- MoHfS$_{2}$Te$_{2}$ [Cm]: MS-PBEl theoretical band-gap energy 0.00 eV
- ordered GaP$_{0.2}$As$_{0.4}$Sb$_{0.4}$ [Cm]: DFT-HSE06 theoretical band-gap energy 0.89 eV
- BaMgPtGe2 [I-4m2], (100) surface, 8.8 Å film: DFT-PBEsol theoretical band-gap energy 0.00 eV
- Sn$_{2}$TaS$_{2}$Se$_{4}$ [C2/m], two-dimensional crystal, 1 layer: HSE06+D3(BJ) theoretical band-gap energy 0.00 eV
- Pb$_{2}$Pd [I4/mcm]: DFT-HSE06 theoretical band-gap energy 0.00 eV; vs measured: band gap = 0 eV (C16, a metal, no gap)
- Fe3PdPtNi2 [P-1]: HSE03 theoretical band-gap energy 0.00 eV
- IrMo, (110)-oriented slab, about 10 Å thick ({100} on the underlying cubic axes), with Rh for the outermost Ir: DFT-HSE06 theoretical band-gap energy 0.00 eV
- B$_{10}$N$_{8}$AsP [C222]: DFT-PBEsol theoretical band-gap energy 0.00 eV
- BeCN2, (100) film, about 9 Å thick (on the ordered crystal's own axes): DFT-PBEsol theoretical band-gap energy 3.81 eV
- ZrCo2Al [Pm-3m]: WC theoretical band-gap energy 0.00 eV
- Ba2ZnBi2 [Cmc21]: DFT-HSE06 theoretical band-gap energy 0.29 eV
- ordered HfSe$_{1.5}$Te$_{0.5}$ [Pm]: HSE06+D3 theoretical band-gap energy 0.44 eV